Calculated properties

Compound & Symmetry & Theory & Result \\
\hline
hafnium tantalum boride HfTa$_4$B$_6$ & Cmmm & r2SCAN & nearest neighbours (B–B) 1.84 Å; nearest neighbours (Ta–B) 2.38 Å; nearest neighbours (Hf–B) 2.47 Å \\
Ti$_2$O(AsO$_4$)$_2$·H$_2$O & C2 & r2SCAN & nearest neighbours (H–O) 0.98 Å; nearest neighbours (As–O) 1.68 Å; nearest neighbours (Ti–O) 1.79 Å \\
BaAlSbSe4 & P21/m & r2SCAN+rVV10 & nearest neighbours (Al–Se) 2.31 Å; nearest neighbours (Sb–Se) 2.63 Å; nearest neighbours (Ba–Se) 3.19 Å \\
rubidium bismuth plutonium oxide Rb$_4$BiPu$_3$O$_{12}$ & P$\bar{1}$ & r2SCAN+U & nearest neighbours (Pu–O) 1.85 Å; nearest neighbours (Bi–O) 2.07 Å; nearest neighbours (Rb–O) 3.05 Å \\